Simulation summary

compound, symmetry, functional, result
tetragonal Mn9 O16 Zn3, "P-4m2, #115", DFT-HSE06, computed minimum vertical gap between the valence and conduction bands 2.77 eV
monoclinic Ba1 Ni1 O6 Se2, "C2/c, #15", DFT-HSE06, computed minimum vertical gap between the valence and conduction bands 3.75 eV
C16H12F2N2O, P-1, DFT-HSE06, computed minimum vertical gap between the valence and conduction bands 2.96 eV; computed band gap in the presence of spin-orbit coupling 2.89 eV
wurtsalt ZnZrN2, -, DFT-HSE06, computed minimum vertical gap between the valence and conduction bands 3.94 eV; computed band gap in the presence of spin-orbit coupling 3.20 eV
monoclinic SrAt2·2H2O, "C2/c, #15", DFT-HSE06, computed minimum vertical gap between the valence and conduction bands 3.09 eV; computed band gap in the presence of spin-orbit coupling 2.24 eV; computed direct band gap with SOC 2.37 eV
monoclinic Mn1 O11 P4, "P21/c, #14", r²SCAN+U, computed minimum vertical gap between the valence and conduction bands 4.55 eV
orthorhombic barium manganese fluoride, "Cmc21, #36", DFT-HSE06, computed minimum vertical gap between the valence and conduction bands 5.27 eV
RbTlRhCl6, P312, DFT-HSE06, computed minimum vertical gap between the valence and conduction bands 0.92 eV